DFT results

Calculations on ordered BaSi0.5Ge0.5O3 (space group P21, No. 4) with DFT-PBEsol yield a volume of 16.3 Å³/atom.
Calculations on Mn2PtGe (space group P4/mmm, No. 123) (-2.4% [100] uniaxial strain) with SevenNet-0 (machine-learned potential) yield a volume of 14.7 Å³/atom.
Calculations on ReNi2 (space group Cmcm) with HISS yield a volume of 11.5 Å³/atom.
Calculations on Mo3SSe4Te (space group Cm) (-3.6% biaxial strain in the (100) plane) with PET-OMat-S+D3(BJ) (machine-learned potential) yield a volume of 19.5 Å³/atom.
With DFT-PBEsol, we obtain for Zr2As (space group I4/mmm) a volume of 19.1 Å³/atom.
With MACE-MPA-0 (machine-learned potential), we obtain for BaSr3O4 (space group Cmmm) a volume of 18.6 Å³/atom.
Calculations on Hf5Cd (space group P4/mmm, No. 123) (+1% [100] uniaxial strain) with DFT-HSE06 yield a volume of 22.6 Å³/atom.
With DFT (LDA), we obtain for Ga2SnTe (space group I-42d, No. 122) a volume of 28.6 Å³/atom.
Calculations on WTiSiGe3 (space group Cm, No. 8) with DFT-r2SCAN yield a volume of 15.0 Å³/atom.
With DFT-HSE06, we obtain for Ca2Au3Ga (space group Pmm2, No. 25) a volume of 22.8 Å³/atom.
With r2SCAN+SOC, we obtain for PdTeSe (space group P3m1) a volume of 22.6 Å³/atom.
Calculations on LiSbTe2 (space group P4mm) with DFT-PBEsol yield a volume of 28.0 Å³/atom.